DFT results

TASK run on near-interface O vacancy with N incorporated in an amorphous Al2O3/bixbyite In2O3(001) stack, site in bixbyite In2O3, depth 2.4 Å, origin at interface 1 (remark: one site in one model; the passivant doesn't stay bonded at the defect; the defect moves or rebonds away from this site; includes a wider rearrangement of the stack; an unsure charge correction; the same calculation in HSE06 missed its lab check) finished: ε(+5/+4) above EV of bixbyite In2O3 = 0.37 eV
DFT-HSE06 run on monoclinic HfO2 in P21/c, Ca on Hf's site next to Ta on Hf's site, charge 0, spin 1/2, about C1 symmetry, nucleus: O with 1 O at 2.12 Å and 4 Hf at 2.21 to 2.36 Å, 2.12 Å from the atom with the most spin (remark: this charge is never the stable one) finished: ¹⁷O HFC principal value Aii (lowest in magnitude) = -10.7 MHz, principal component of A(¹⁷O) with the second-largest magnitude = -11.5 MHz, oxygen-17 hyperfine interaction tensor eigenvalue farthest from zero = -191 MHz, core-polarisation term of the isotropic ¹⁷O HFCC = 51.3 MHz
optB86b-vdW on r2SCAN geometries run on titanium mononitride in No. 225, Ir diffusion by exchange with a vacancy, substituting for Ti, as a complex with a vacant Ti site (remark: the same calculation in r2SCAN missed its lab check) finished: activation energy of diffusion at a fixed vacancy concentration = 3.39 eV
DD-RSH-CAM run on zeta-niobia, substitutional Pt impurity at the Nb site (Pt_{Nb}) (remark: a lower state may be missing; a further charge may be stable) finished: minimum stable charge q_min = -3 e